First-principles data

Q: What does r2SCAN+rVV10 give for a T-phase (P42/nmc) HfO2 (110) film with 8 layers of metal ions and vacuum on both sides (Miller indices referred to a 3.6 × 3.6 × 5.2 Å cell, clean surface) (remark: not checked against measurements; it may have no barrier to the lower form; only metastable)?
A: The effective coordination number in cation layer 1 (counted from the surface, mean of both faces) is 4.9, the effective coordination number in cation layer 2 (counted from the surface, mean of both faces) is 6.3, the effective coordination number in cation layer 3 (counted from the surface, mean of both faces) is 6.6 and the effective coordination number in cation layer 4 (counted from the surface, mean of both faces) is 6.7.

Task: estimate the r2SCAN+rVV10 result for a substrate-free ZrO2 film 6 cation layers thick, cut parallel to the (100) plane of the antipolar Pbca crystal (uncapped and unpassivated, modeled in a 1×2 cell, hkl referred to a 10.1 × 5.3 × 5.1 Å unit cell) (remark: not checked against measurements).
Answer: effective coordination number in cation layer 1 (counted from the surface, mean of both faces) 5.4, effective coordination number in cation layer 2 (counted from the surface, mean of both faces) 6.8 and effective coordination number in cation layer 3 (counted from the surface, mean of both faces) 6.9

Task: estimate the r2SCAN+rVV10 result for an unsupported (111) nanosheet comprising 5 cationic layers of orthorhombic Pca21-Hf0.5Zr0.5O2 (polar axis along c, alternating Hf and Zr planes, 2 H2O adsorbed on each surface and 1 H⁺ transferred from the positive to the negative surface per 45 Å² cell) (remark: not checked against measurements).
Answer: effective coordination number in cation layer 1 (counted from the polarization's positive face) 6.5, effective coordination number in cation layer 2 (counted from the polarization's positive face) 6.8, effective coordination number in cation layer 3 (counted from the polarization's positive face) 6.8, effective coordination number in cation layer 4 (counted from the polarization's positive face) 6.7 and effective coordination number in cation layer 5 (counted from the polarization's positive face) 6.4